rev-vdW-DF2 run on C₂H₅* → C₂H₄* + H* on Al/Ir-terminated IrAl(110) (remark: this method missed its lab check) finished: forward barrier Ea,fwd, referenced to the adsorbed reactant = 0.55 eV
a mean-field microkinetic model on rev-vdW-DF2 (worse than guessing on published processes) run on thermal ALD of Ir on Ir(111) from Ir(CH2CHCHCH2)Cp, then O2, then NH3, doses: 10 Pa for 2 s then 100 Pa for 10 s then 100 Pa for 10 s, with 5 s purges (remark: this model missed its lab check; the model has no sink for the precursor's carbon, so any that stays limits growth; self-limited growth) finished: net growth per cycle (GPC) of Ir at 300 °C = 1.8 atoms/nm²
rev-vdW-DF2//r²SCAN+rVV10 run on fluorinated α-Al2O3(0001), with 15.3 F per nm², reaction Al* + F* + Sn(acac)2(g) → Al(acac)* + SnF(acac)(g) at a top Al atom (originally bonded to 3 O and 3 F), 1.37 nm² cell (remark: not checked against measurements) finished: ΔE of ligand uptake = 1.36 eV
HSE06 + one-dimensional multiphonon theory run on quartz (SiO₂) [P3₂21, No. 154], Ga substitutional on Si, μ_tot(q = +1) = 2 μB, μ_tot(q = 0) = 1 μB, q = 0 in a metastable atomic configuration (remark: from an extrapolated curve; such values missed their lab check badly, and real capture can be far faster) finished: σp(T = 300 K) for direct multiphonon capture of a hole at a defect of charge 0 = 3.1e-17 cm², σp(T = 150 K) for direct multiphonon capture of a hole at a defect of charge 0 = 5.5e-18 cm², σp(T = 450 K) for direct multiphonon capture of a hole at a defect of charge 0 = 8.5e-17 cm², Cp (300 K, direct multiphonon capture, defect charge q = 0 before capture) = 1.8e-10 cm³/s, activation energy of the hole capture cross section near 300 K for charge state 0 = 0.07 eV
RPBE run on diffusion of Ni along the fcc Ag Σ5 (210)[001] symmetric tilt GB (remark: the same calculation in r2SCAN missed its lab check; may depend on the cell's width) finished: migration energy of the Ni interstitial or interstitialcy along [001] = 0.64 eV, migration energy of the Ni interstitial or interstitialcy along [12̄0] = 0.71 eV
RPBE//rev-vdW-DF2 run on AlCl₂(ads) on Rh(111) (remark: the same calculation in rev-vdW-DF2 missed its lab check; some starts fell apart, so it may be short-lived) finished: formation energy E_f with respect to solid aluminum and gaseous HCl and H₂ = -3.21 eV
r²SCAN run on a-In–Ga–Zn–O with cation ratio In:Ga:Zn = 5:1:6, O atom (bonded to 2 In and 1 Zn; 3.79 Å from the defect) at interstitial H (charge -1; as a hydroxyl; nearest metals Zn at 2.4 Å, Zn at 2.5 Å, Zn at 2.5 Å, Ga at 2.7 Å and In at 2.8 Å) (remark: such values missed their lab check; a learned potential made the glass; it may ionize in a larger cell; metals trap two of the electrons, and in HSE06 such forms are almost never as stable as charge +1; includes a lasting rearrangement of the glass) finished: C_Q (e²qQ/h) of ¹⁷O = 4.46 MHz, ηQ = 0.48
r²SCAN+rVV10 run on β-Si₃N₄(0001) (NH₂: 6.0 nm⁻², NH: 6.0 nm⁻²), band of the symmetric N-H stretch of weakly hydrogen-bonded NH2 bonded to Si (the higher in wavenumber of 2 such; 3 modes per cell) at the reacting site after the step N-H* + MoCl5 → N-MoCl4* + HCl, A_cell = 1.5 nm² (remark: the product may have lower forms) finished: average bond length for the stretching mode = 1.011 Å, Cartesian interatomic force constant along the bond = 42.0 eV/Å², hydrogen-bond length from H to Cl or N = 2.54 Å